Simulation summary

| Crystal | Symmetry | Functional | ΔHf [eV per atom] | experiment |
|---|---|---|---|---|
| V2O5 | P42/m | r²SCAN+U | -2.22 | V2O5 (Pmmn): formation enthalpy -1600 kJ/mol (298 K) |